Simulation summary

We ran rev-vdW-DF2 on the reaction Ir(acac)(CO)2* → Ir(CO)2* + acac* on Ir(211) precovered with 1.6 acac per nm² (1.82 nm² cell, acac: acetylacetonate) (remark: this method missed its lab check on clean surfaces' barriers; the layer has a lower arrangement that the search missed; the barrier may be too high, as the path starts above the reactants' lowest state; the layer rearranges into a higher form than its reference, and a lower one may exist; the search may have missed a lower arrangement of the layer) and found that its energy of the transition state relative to the gas-phase reactant is -3.09 eV and its energy of the transition state less that on the clean surface, both relative to the gas is 1.21 eV. We ran DFT (r2SCAN) on an In atom (bonded to 5 O; 3.82 Å from the defect) at an O vacancy (charge +2; the missing O was bonded to 3 In and 1 Zn; nearest metals In at 2.0 Å, Zn at 2.3 Å, In at 2.4 Å, In at 2.7 Å and In at 3.5 Å) in amorphous indium zinc oxide with an atomic In:Zn ratio of 1:3 (remark: not checked against measurements; a learned potential made the glass; includes a lasting rearrangement of the glass; without the cell's charged background, about 0.2 eV higher per unit of positive charge; with the core hole its sign may differ) and found that its initial-state In 1s binding-energy shift (relative to its element's mean in the defect-free film) is 0.14 eV and its initial-state In 1s binding-energy shift (relative to the same atom without the defect) is 0.28 eV. We ran HSE06 on r2SCAN geometries on an O atom (bonded to 2 In and 1 Zn; 2.64 Å from the defect) at interstitial H (charge -1; as H on metal; nearest metals Zn at 1.7 Å, Zn at 1.7 Å, Zn at 2.6 Å, In at 2.6 Å and In at 3.3 Å) in amorphous indium zinc oxide with an atomic In:Zn ratio of 1:5 (remark: such values missed their lab check; a learned potential made the glass; usually not the lowest form at this charge; the sign means little, as η is near 1) and found that its quadrupole coupling C_Q of ¹⁷O is -5.03 MHz. When a pair made of a substitutional Ge impurity at the La site and a substitutional Zr impurity at the La site (GeLa–ZrLa) in A-type La2O3 (charge +2, atom: O with 1 Ge at 1.81 Å, 1 Zr at 2.20 Å and 2 La at 2.55 Å, 1.8 Å from the defect) is calculated with PBEsol ΔSCF on r2SCAN geometries (remark: such values missed their lab check), the core-level O 1s binding-energy shift (relative to the same site in the perfect crystal) is 1.37 eV and the core-level O 1s binding-energy shift (relative to the mean over O's sites in the perfect crystal) is 1.50 eV.